HSE06-D3(BJ)//r2SCAN+rVV10 run on hydroxylated monoclinic HfO2(001), with 7.6 bridging OH per nm², reaction O-AlMe(OiPr)* + H2O → O-Al(OH)(OiPr)* + CH4 (co-reactant's ligand exchange; following O-H* + AlMe2(OiPr) → O-AlMe(OiPr)* + CH4; the grafted Al is bonded to two O and one OH of the surface), 1.06 nm² cell (remark: r2SCAN+rVV10 missed its lab check on barriers; the barrier may be largely the molecule's release from another site) finished: energy barrier relative to the adsorbed reactants = 1.18 eV, transition-state energy relative to the separated reactants = 0.16 eV, Ea,rev (from adsorbed products) = 1.95 eV